Simulation summary

[rev-vdW-DF2] NH2 adsorbed on Ru(0001) precovered with 5.9 C2H5 per nm², 1.02 nm² cell: minimum adsorbate–surface N–Ru distance = 2.09 Å, length of the N–H bond in the adsorbed state = 1.02 Å